r²SCAN gives Li11Ni5Ge4O17F3 in P-1 a density of 4.85 g cm⁻³, a formation energy with respect to competing phases of 56 meV per atom and a cohesive energy of 4.67 eV/atom. r²SCAN predicts that Sr$_2$AgInAsPH$_2$ in Pmna, no. 53 has a density of 5.22 g cm⁻³ and a formation energy with respect to competing phases of 37 meV per atom. r2SCAN+rVV10 gives LiPo$_4$Te$_3$ in Immm, no. 71 a density of 7.64 g cm⁻³, a formation energy with respect to competing phases of 64 meV per atom, a cohesive energy of 2.52 eV/atom and a total density of states (TDOS) at E$_F$ of 0.45 per eV per atom. r²SCAN gives ordered Sc$_{0.125}$Al$_{0.875}$N in P3m1, no. 156 a density of 3.31 g cm⁻³, a formation energy with respect to competing phases of 76 meV per atom and a cohesive energy of 5.84 eV/atom.